Crystal & Space group & System & expt. & Theory & Result \\
\hline
ordered Ta$_{0.2}$Nb$_{0.8}$Ru & P2/m, #10 & pressurized to 5 GPa & - & DFT-r2SCAN & lattice constant a 6.902 Å; b-axis length 3.049 Å; unit-cell edge length c 7.415 Å; density 11.33 g/cm³; average distance from each atom to its closest neighbor 2.626 Å; d$_{min}$(Ta–first shell) 2.619 Å \\
Ge (germanium) & Im$\bar{3}$m, #229 & - & Ge (diamond structure, Fd-3m): density 5.4 g/cm³ & DFT-r2SCAN & lattice constant a 3.346 Å; density 6.438 g/cm³; average distance from each atom to its closest neighbor 2.898 Å \\